hexagonal TaN [P-62m, No. 189], interstitial boron (Bᵢ) diffusion, resting configuration: B substituting for N, displaced N atom pushed off its site, minimum-diffusivity direction within the (001) plane; PBEsol + harmonic transition-state theory on rescaled r2SCAN geometries and vibrations (remark: not checked against measurements; one saddle of the network is mostly a move of host atoms, with an assumed prefactor; most of the impurity would be trapped at vacancies, so a measured diffusivity would be lower); log₁₀ D (D in m²/s) at 100 °C: -50.9; log₁₀ D (D in m²/s) at 400 °C: -31.3; log₁₀ D (D in m²/s) at 800 °C: -22.2; apparent activation energy of the diffusion coefficient at 400 °C: 3.25 eV; log₁₀ of the diffusivity prefactor in m²/s at 400 °C: -7.0
alpha-BeO, oxygen monovacancy, M_tot = 0 μ_B at q = -2, M_tot = 1 μ_B at q = -3; HISS (remark: a lower electronic state was found; one charge is never the lowest (negative U); one vibration describes it poorly; such barriers missed their lab check, and real ones can be far lower); classical thermal barrier for electron capture from the 1D configuration-coordinate model, starting charge state -2: 0.03 eV; electron capture barrier from Marcus theory (initial charge state -2): 0.07 eV